{"formula": "clean germanium (111) surface with a 2×2 array of adatoms", "case": "reaction GeH3SiH3(g) → GeH2SiH3* + H* (dissociative adsorption; GeH2SiH3 goes to the Ge rest atom and H to the Ge adatom) at an adatom and the nearest rest atom (bare Ge and bare Ge), periodic surface cell, 1.66 nm²", "xc": "HSE06-D3(BJ)//r²SCAN+rVV10", "remark": "not checked against measurements", "adsorption energy before reaction (negative if bound) [eV]": -0.56, "reaction energy (from the separated reactants to the product) [eV]": -1.51}
{"formula": "bare AlN(10-10) surface", "case": "ordered monolayer of the phosphonic acid C11H26NO3P (R-PO(OH)2 → RPO3H* + H*, R = 11-aminoundecyl, H* on a surface anion)", "xc": "rev-vdW-DF2", "remark": "not checked against measurements; a small difference, which magnifies errors; at one density or more, protons moved, so the layer isn't quite the equation's product; at one density or more, the molecules pull a cation off the surface, and may etch it", "reaction energy per added molecule (on going from 3.24 to 4.32 per nm², negative if favourable) [eV]": -3.9}
{"formula": "IrSi", "sg": "Pnma, no. 62", "case": "sulfur trapped by the silicon vacancy, S with 6 Ir and 2 Si neighbors, including Si vacancy formation, chemical potentials from gaseous S2 for S and the pure element for Si", "xc": "r2SCAN meta-GGA", "remark": "not checked against measurements", "solution energy (without zero-point energy) [eV]": 1.27, "solution energy (with zero-point energy) [eV]": 1.30}
{"formula": "reaction Zr(CH3O)(MeCp)2(CH3)* + H* → Zr(MeCp)2(CH3)* + CH3OH* on Al-terminated D023-ZrAl3(110)", "xc": "rev-vdW-DF2", "remark": "this method missed its lab check; the saddle is only one stage's, and another may be higher; the barrier may be too low, as DFT didn't follow the whole path; DFT didn't follow the whole path", "activation barrier from the separately adsorbed reactants [eV]": 2.30}